First-principles data

Within PET-OMat-S (machine-learned potential), Sr4MoWCr2O12 in I4/mmm (remark: not the ground state; doubtful: the cell and its end members may not have kept one structure) is found to have a Sr2MoCrO6–Sr2WCrO6 mixing energy (P4/mmm endmembers as reference) of -15.37 meV/atom.